GGA-PBEsol predicts that ReSrF<sub>6</sub> [#166] has a lowest optical phonon at the zone centre (negative if imaginary) of -53.97 cm⁻¹.
PET-OMat-S (machine-learned potential) gives Cu<sub>4</sub>Ni [#139] a lowest optical phonon at the zone centre (negative if imaginary) of 109.6 cm⁻¹.
SevenNet-0 (machine-learned potential) gives barium thiosilicate [#40] a lowest optical phonon at the zone centre (negative if imaginary) of 24.07 cm⁻¹.
MACE-MPA-0 (machine-learned potential) gives Cd2Nb2O7 [C2/m] a lowest optical phonon at the zone centre (negative if imaginary) of 52.85 cm⁻¹.
PET-OMAD-S (machine-learned potential) gives AlGa<sub>4</sub>N<sub>3</sub>As<sub>2</sub> [#8] a lowest optical phonon at the zone centre (negative if imaginary) of 74.88 cm⁻¹.
PET-OMat-S (machine-learned potential) gives Al<sub>5</sub>FeTi<sub>4</sub> [#123] a lowest optical phonon at the zone centre (negative if imaginary) of 86.15 cm⁻¹.
N12 predicts that Au<sub>2</sub>MgSiS<sub>4</sub> [#121] has a lowest optical phonon at the zone centre (negative if imaginary) of -43.88 cm⁻¹.
DFT-LDA gives HgCdSTe [#156] a lowest optical phonon at the zone centre (negative if imaginary) of 22.75 cm⁻¹.
MACE-MPA-0 (machine-learned potential) gives TaRhCoCu [F-43m] a lowest optical phonon at the zone centre (negative if imaginary) of 154.3 cm⁻¹.
HSE gives Al<sub>2</sub>NiFe [#123] a lowest optical phonon at the zone centre (negative if imaginary) of 198.7 cm⁻¹.
GGA-PBEsol predicts that PtCoSi<sub>2</sub> [#26] has a lowest optical phonon at the zone centre (negative if imaginary) of 93.00 cm⁻¹.
PET-MAD-S 1.6 (machine-learned potential) gives SnGe6S2Se5 [C2/m] a lowest optical phonon at the zone centre (negative if imaginary) of -103.5 cm⁻¹.
PET-OMat-S (machine-learned potential) predicts that Rh<sub>3</sub>Mn<sub>2</sub>As [#164] has a lowest optical phonon at the zone centre (negative if imaginary) of 103.0 cm⁻¹.
PET-OMAD-S+D3(BJ) (machine-learned potential) predicts that Ga<sub>2</sub>InS<sub>3</sub> [#12] has a lowest optical phonon at the zone centre (negative if imaginary) of 54.14 cm⁻¹.
GGA-PBEsol predicts that AlZnPSe [#160] has a lowest optical phonon at the zone centre (negative if imaginary) of 76.13 cm⁻¹, a mean electronic relative permittivity of 7.793 and a long-wavelength refractive index (mean over directions) of 2.792.
GGA-PBEsol gives In2W3O12 [Pbcn] (-1.5% biaxial strain in the (001) plane) a lowest optical phonon at the zone centre (negative if imaginary) of -26.42 cm⁻¹.
GGA-PBEsol gives Ta8Ru3Zn [P4/mmm] a lowest optical phonon at the zone centre (negative if imaginary) of 44.35 cm⁻¹.
PET-OMat-S (machine-learned potential) gives Ga<sub>2</sub>ReTi<sub>2</sub> [#127] a lowest optical phonon at the zone centre (negative if imaginary) of 66.73 cm⁻¹.
MACE-MPA-0 (machine-learned potential) gives SrHfSn2O6 [F-43m] a lowest optical phonon at the zone centre (negative if imaginary) of -167.9 cm⁻¹.
PET-MAD-S 1.6 (machine-learned potential) gives PbHgSe2 [I-42d] a lowest optical phonon at the zone centre (negative if imaginary) of 17.15 cm⁻¹.
MACE-MPA-0 (machine-learned potential) predicts that Hg<sub>2</sub>Cd<sub>5</sub>Te<sub>7</sub> [#160] has a lowest optical phonon at the zone centre (negative if imaginary) of 14.14 cm⁻¹.
MACE-MPA-0 (machine-learned potential) gives TiZnGa [P63/mmc] a lowest optical phonon at the zone centre (negative if imaginary) of 43.38 cm⁻¹.
DFT-LDA predicts that AlRhRuTi [#216] has a lowest optical phonon at the zone centre (negative if imaginary) of 240.4 cm⁻¹.
MACE-MPA-0 (machine-learned potential) gives Al<sub>2</sub>NiRh [#225] a lowest optical phonon at the zone centre (negative if imaginary) of 157.6 cm⁻¹.